Mo(110) with one threefold-site O atom per two top-layer Mo atoms (2×1 periodicity), Al atom (bonded to O and 2 C, and to O of the surface) of intact adsorbed AlMe2(OiPr), adsorbate coverage of 0.89 per nm² by r2SCAN ΔSCF on r2SCAN+rVV10 geometries (remark: its lab check passed, but had no case like this; its calibration, in a metal, may not carry over; at best metastable, as a reacted form is lower) => core-level Al 2p3/2 binding energy (from the Fermi level, calibrated to one measured line) 73.19 eV
amorphous InGaZnO4, Zn atom (bonded to 4 O; 3.82 Å from the defect) at interstitial H (charge -1; as a hydroxyl; nearest metals Zn at 2.4 Å, Ga at 2.4 Å, Zn at 2.7 Å, In at 3.1 Å and In at 3.3 Å) by LAK on r2SCAN geometries (remark: such values missed their lab check; a learned potential made the glass; metals trap two of the electrons, and in HSE06 such forms are almost never as stable as charge +1; includes a lasting rearrangement of the glass) => quadrupole coupling C_Q of ⁶⁷Zn 19.8 MHz